Calculated properties

1. SrMgAl3 (I-4m2): HSE12 c<sub>33</sub> 114.4 GPa, c<sub>44</sub> 49.65 GPa, polycrystalline Poisson's ratio ν (Hill average) 0.189, polycrystalline longitudinal sound velocity 6.223 km/s, aggregate shear-wave velocity V<sub>S</sub> 3.854 km/s, Debye temperature derived from elastic moduli 441.8 K
2. Ti<sub>4</sub>Ru<sub>3</sub>In (#123): PBEsol c<sub>33</sub> 272.4 GPa, c<sub>44</sub> 88.14 GPa, polycrystalline Poisson's ratio ν (Hill average) 0.313, polycrystalline longitudinal sound velocity 6.041 km/s, aggregate shear-wave velocity V<sub>S</sub> 3.151 km/s, Debye temperature derived from elastic moduli 424.6 K
3. BaSr<sub>2</sub>As<sub>2</sub> (#164): PBEsol c<sub>33</sub> 26.45 GPa, c<sub>44</sub> 26.67 GPa, polycrystalline Poisson's ratio ν (Hill average) 0.292, polycrystalline longitudinal sound velocity 3.376 km/s, aggregate shear-wave velocity V<sub>S</sub> 1.830 km/s, Debye temperature derived from elastic moduli 185.9 K
4. HfTiPd<sub>4</sub>Al<sub>2</sub> (#187): PBEsol c<sub>33</sub> 276.1 GPa, c<sub>44</sub> 31.71 GPa, polycrystalline Poisson's ratio ν (Hill average) 0.364, polycrystalline longitudinal sound velocity 5.047 km/s, aggregate shear-wave velocity V<sub>S</sub> 2.331 km/s, Debye temperature derived from elastic moduli 310.0 K
5. TiCuIn (#194): HSE06 c<sub>33</sub> 190.5 GPa, c<sub>44</sub> 52.99 GPa, polycrystalline Poisson's ratio ν (Hill average) 0.278, polycrystalline longitudinal sound velocity 5.059 km/s, aggregate shear-wave velocity V<sub>S</sub> 2.806 km/s, Debye temperature derived from elastic moduli 364.2 K
6. Y2Cu2GeSn (P-6m2): r²SCAN c<sub>33</sub> 98.04 GPa, c<sub>44</sub> 55.79 GPa, polycrystalline Poisson's ratio ν (Hill average) 0.249, polycrystalline longitudinal sound velocity 4.846 km/s, aggregate shear-wave velocity V<sub>S</sub> 2.800 km/s, Debye temperature derived from elastic moduli 337.9 K
7. Ba2PtCuSb2 (P-6m2): PBEsol c<sub>33</sub> 73.47 GPa, c<sub>44</sub> 27.07 GPa, isotropically averaged Drude plasma energy 3.136 eV, ħω_p,ab 3.830 eV, Drude plasma frequency for light polarized along c 0.410 eV, ⟨ρλ⟩ (orientational average) 31.66 10⁻¹⁶ Ω m²
8. Ta<sub>4</sub>Mo<sub>3</sub> (#139): PBEsol c<sub>33</sub> 372.9 GPa, c<sub>44</sub> 56.78 GPa, polycrystalline Poisson's ratio ν (Hill average) 0.362, polycrystalline longitudinal sound velocity 4.804 km/s, aggregate shear-wave velocity V<sub>S</sub> 2.232 km/s, Debye temperature derived from elastic moduli 294.1 K
9. HfZr<sub>3</sub>P<sub>2</sub> (#107): PBEsol c<sub>33</sub> 300.5 GPa, c<sub>44</sub> 67.71 GPa, polycrystalline Poisson's ratio ν (Hill average) 0.304, polycrystalline longitudinal sound velocity 5.451 km/s, aggregate shear-wave velocity V<sub>S</sub> 2.891 km/s, Debye temperature derived from elastic moduli 368.9 K
10. In<sub>4</sub>NP<sub>2</sub>As (#160): PBEsol c<sub>33</sub> 135.8 GPa, c<sub>44</sub> 25.57 GPa, polycrystalline Poisson's ratio ν (Hill average) 0.324, empirically predicted hardness H<sub>V</sub> 4.219 GPa, polycrystalline longitudinal sound velocity 4.453 km/s, aggregate shear-wave velocity V<sub>S</sub> 2.272 km/s
11. HfV<sub>2</sub>SiC<sub>4</sub> (#156): PBEsol c<sub>33</sub> 281.7 GPa, c<sub>44</sub> 5.14 GPa, polycrystalline Poisson's ratio ν (Hill average) 0.434
12. Nb<sub>4</sub>GaSiN<sub>2</sub> (#187): PBEsol c<sub>33</sub> 299.2 GPa, c<sub>44</sub> 157.8 GPa, polycrystalline Poisson's ratio ν (Hill average) 0.303, polycrystalline longitudinal sound velocity 6.621 km/s, aggregate shear-wave velocity V<sub>S</sub> 3.517 km/s, Debye temperature derived from elastic moduli 489.2 K
13. TiMo<sub>2</sub>Si<sub>2</sub>C<sub>5</sub> (#160): PBEsol c<sub>33</sub> 398.6 GPa, c<sub>44</sub> 40.93 GPa, polycrystalline Poisson's ratio ν (Hill average) 0.355, polycrystalline longitudinal sound velocity 7.786 km/s, aggregate shear-wave velocity V<sub>S</sub> 3.688 km/s, Debye temperature derived from elastic moduli 545.0 K
14. Y<sub>3</sub>PtAl<sub>3</sub>Si<sub>2</sub> (#189): HSE06 c<sub>33</sub> 210.9 GPa, c<sub>44</sub> 103.8 GPa, polycrystalline Poisson's ratio ν (Hill average) 0.227, polycrystalline longitudinal sound velocity 5.899 km/s, aggregate shear-wave velocity V<sub>S</sub> 3.506 km/s, Debye temperature derived from elastic moduli 431.4 K
15. Na<sub>3</sub>Au<sub>2</sub>Br (#123): PBEsol c<sub>33</sub> 52.30 GPa, c<sub>44</sub> 11.56 GPa, polycrystalline Poisson's ratio ν (Hill average) 0.319, polycrystalline longitudinal sound velocity 2.538 km/s, aggregate shear-wave velocity V<sub>S</sub> 1.307 km/s, Debye temperature derived from elastic moduli 155.8 K
16. CsAg<sub>2</sub>RhF<sub>6</sub> (#148): PBEsol c<sub>33</sub> 39.71 GPa, c<sub>44</sub> 12.57 GPa, polycrystalline Poisson's ratio ν (Hill average) 0.383, polycrystalline longitudinal sound velocity 3.181 km/s, aggregate shear-wave velocity V<sub>S</sub> 1.387 km/s, Debye temperature derived from elastic moduli 179.9 K